PBEsol+DMFT at 600 K with no U on the anions, paramagnetic, at long wavelengths gives Fe7Si4O16 (No. 14) (remark: with a gap that is probably too wide) a DMFT refractive index n in the long-wavelength limit of 1.797.
PBEsol+DMFT at 600 K with U = 6 eV and no U on the anions, paramagnetic, at long wavelengths predicts that MnFeO3 (Ibca) (u: 6.0, double counting: following, bands: pbesol, kelvin: 600, wavelength: 633) has a DMFT refractive index n in the long-wavelength limit of 2.51.
PBEsol+DMFT at 600 K with no U on the anions, paramagnetic, at long wavelengths gives cobaltous chromate (CoCrO4) (No. 63) a DMFT refractive index n in the long-wavelength limit of 2.559.
r2SCAN+DMFT at 600 K with no U on the anions, paramagnetic, at long wavelengths predicts that CaMnTe2 (calcium manganese telluride) (No. 166) has a DMFT refractive index n in the long-wavelength limit of 2.58.
r2SCAN+DMFT at 600 K with no U on the anions, paramagnetic, at long wavelengths predicts that MgMnTe2 (magnesium manganese telluride) (No. 115) has a DMFT refractive index n in the long-wavelength limit of 2.26.
r2SCAN+DMFT at 600 K with no U on the anions, paramagnetic, at long wavelengths predicts that Ca2V3O8 (calcium vanadium oxide) (No. 12) has a DMFT refractive index n in the long-wavelength limit of 2.519.
PBEsol+DMFT at 600 K with no U on the anions, paramagnetic, at long wavelengths gives Na2CoGeO4 (Pmn21) a DMFT refractive index n in the long-wavelength limit of 1.776.
r2SCAN+DMFT at 600 K with no U on the anions, paramagnetic, at long wavelengths gives NiGeB2O6 (No. 148) a DMFT refractive index n in the long-wavelength limit of 1.87.
PBEsol+DMFT at 600 K with no U on the anions, paramagnetic, at long wavelengths gives BaMn2O4 (P21/m) a DMFT refractive index n in the long-wavelength limit of 2.186.
r2SCAN+DMFT at 600 K with no U on the anions, paramagnetic, at long wavelengths predicts that RhSbO4 (No. 109) has a DMFT refractive index n in the long-wavelength limit of 2.52.
r2SCAN+DMFT at 600 K with no U on the anions, paramagnetic, at long wavelengths predicts that HfV2O6 (C2/m) has a DMFT refractive index n in the long-wavelength limit of 2.279.
r2SCAN+DMFT at 600 K with no U on the anions, paramagnetic, at long wavelengths gives MgMnSe2 (P-4m2) a DMFT refractive index n in the long-wavelength limit of 2.13.
PBEsol+DMFT at 600 K with no U on the anions, paramagnetic, at long wavelengths gives CaFeO2 (calcium iron oxide) (No. 113) a DMFT refractive index n in the long-wavelength limit of 2.252.
PBEsol+DMFT at 600 K with no U on the anions, paramagnetic, at long wavelengths predicts that FeAsO4 (Imma) has a DMFT refractive index n in the long-wavelength limit of 1.84.
PBEsol+DMFT at 600 K with no U on the anions, paramagnetic, at long wavelengths gives AlFeNa2Si4O12 (No. 5) a DMFT refractive index n in the long-wavelength limit of 1.72.
r2SCAN+DMFT at 600 K with no U on the anions, paramagnetic, at long wavelengths predicts that Ta2VO6 (P42/mnm) has a DMFT refractive index n in the long-wavelength limit of 2.29.